HSE06+D3 run on orthorhombic Sb2Se3 (Pnma) finished: lowest optical phonon frequency at Γ (imaginary shown as negative) = 15.10 1/cm
evGW0@r2SCAN run on beta-cristobalite O2Si (I-42d), shear strain of +3% between the [110] and [001] directions finished: calculated bandgap energy = 9.43 eV; vs experiment: unstrained O2Si (phase not stated): band gap = 9.0 eV (300 K)
HSE06+D3(BJ) run on In3GaTe4 (R3m) finished: elastic stiffness c13 = 14.68 GPa, elastic stiffness c33 = 42.08 GPa, elastic stiffness c44 = 14.45 GPa, Poisson's ratio (Hill) = 0.249
PBEsol run on CMo3NTa (Imm2) finished: bulk modulus B = 291 GPa
LDA run on In2Rh3S2 shandite finished: density of states within about 0.2 eV of the Fermi energy = 0.479 states/eV per atom
PBEsol run on AuLiO4Sr2 (P4/mmm) finished: electron effective mass = 1.06 m_0
PET-OMat-S (machine-learned potential) run on LuTi2InC (P4/mmm) finished: elastic stiffness c44 = 66.95 GPa, Poisson's ratio (Hill) = 0.213, longitudinal acoustic velocity (polycrystalline average) = 5.538 km/s, isotropic aggregate VS = 3.346 km/s, θD from the mean sound velocity = 425.0 K
PBEsol run on TeY2Zn2 (P-6m2) finished: out-of-plane (c-axis) ρλ product = 38.38 10⁻¹⁶ Ω m², Poisson's ratio (Hill) = 0.275, longitudinal acoustic velocity (polycrystalline average) = 4.402 km/s, isotropic aggregate VS = 2.453 km/s, θD from the mean sound velocity = 284.1 K